Computed values

crystal & space group & theory & result \\
\hline
BaAgCmSe$_{3}$ & Cmcm & r²SCAN+rVV10 & largest spin moment within a sphere 6.75 μB; best other order less best altermagnet -2.0 meV per magnetic atom \\
MgNiPdF$_{6}$ & P4$_{2}$nm & r²SCAN+U & largest spin moment within a sphere 1.75 μB; mean spin splitting in the top 1 eV of filled states 0.044 eV; mean spin splitting in the bottom 1 eV of empty states 0.069 eV; best other order less best altermagnet 0.2 meV per magnetic atom \\
MgTiCoPt & F$\bar{4}$3m & r2SCAN & largest spin moment within a sphere 1.57 μB \\
MnCuAl$_{2}$ & P4/mmm & r2SCAN & largest spin moment within a sphere 3.05 μB \\
Na$_{3}$Ba$_{2}$NpS$_{6}$ & C2/m & r²SCAN+rVV10 & largest spin moment within a sphere 2.39 μB \\
CsCuCrF$_{6}$ & Imma & r²SCAN+U & largest spin moment within a sphere 2.39 μB \\
FePd$_{6}$Bi & P4/mmm & r2SCAN & largest spin moment within a sphere 3.66 μB \\
Sr2BiFeO5 & Cmc21 & r²SCAN+U & largest spin moment within a sphere 3.67 μB; best other order less best altermagnet -97 meV per magnetic atom \\